Simulation summary

At the DFT-r2SCAN level, intermetallic Ca2CoGa6 (space group P-3m1, no. 164) shows an avg. Bader vol. (Ca) of 13.5 Å³, an avg. Bader vol. (Co) of 16.4 Å³ and an avg. Bader vol. (Ga) of 20.1 Å³.

According to r²SCAN+rVV10, ordered Mg0.5Hg0.5Se (space group P3m1, no. 156) has an avg. Bader vol. (Mg) of 6.4 Å³, an avg. Bader vol. (Hg) of 26.1 Å³ and an avg. Bader vol. (Se) of 32.9 Å³.